When Al4 Nb1 Ru5 [P4/mmm, #123] is calculated with revTPSS, the V/N is 13.8 A^3/atom. When ordered Zr0.75Hf0.25Zn [P4/mmm, #123] is calculated with HSE06, the calculated VBM–CBM gap is 0.00 eV. We ran r2SCAN+rVV10 on Cd1 S1 Se1 Sn1 [P-6m2, #187] and found that its V/N is 23.7 A^3/atom. We ran mBEEF on ScMn2Si2 [I4/mmm] and found that its near-Fermi-level density of states (DOS, window half-width ≈ 0.2 eV) is 0.544 states/eV per atom, its spin polarisation near the Fermi level is -27.59 % and its highest spin moment of any atom is 2.447 μB. We ran r2SCAN on Hf2ZrTi3N6 [C2/m] (at 3 GPa) and found that its distance from N to its farthest first-shell neighbor is 2.249 Å and its volumetric change is -1.078 %. When Pd1 Si2 [I4/mcm, #140] is calculated with r2SCAN, the V/N is 14.9 A^3/atom. We ran HSE12s on As3 Au1 O8 [C2/m, #12] and found that its calculated direct gap Eg,dir is 2.663 eV. We ran HSE06 on ordered Mg0.25Zn0.75S [P3m1, #156] and found that its V/N is 20.6 A^3/atom. When ordered Mg0.5Hg0.5S0.25Se0.75 [P3m1, #156] is calculated with HSE06, the V/N is 27.0 A^3/atom. When Cu4Hg2SiGeS8 [Pm] is calculated with PBEsol+U, the me* is 0.12 m0. We ran SG4 on L12 Pt3Ag [Pm-3m] (remark: without LO-TO splitting) and found that its ω_max(Γ) is 208 1/cm. We ran rSCAN on C1 N3 V3 Zr1 [Amm2, #38] and found that its near-Fermi-level density of states (DOS, window half-width ≈ 0.2 eV) is 0.416 states/eV per atom. We ran AM05 on C2 Nb3 Si2 V1 [Pm, #6] and found that its near-Fermi-level density of states (DOS, window half-width ≈ 0.2 eV) is 0.511 states/eV per atom. We ran HSE06 on Au1 Ni1 Y1 [Imma, #74] (constrained to the YPtNi lattice) and found that its near-Fermi-level density of states (DOS, window half-width ≈ 0.2 eV) is 0.436 states/eV per atom. When As2 Br2 O6 Ti1 [P-3, #147] is calculated with rVV10, the bulk modulus is 48 GPa. When C1 Cr1 N1 Zr1 [R3m, #160] is calculated with rSCAN (remark: not the ground state), the V/N is 10.9 A^3/atom.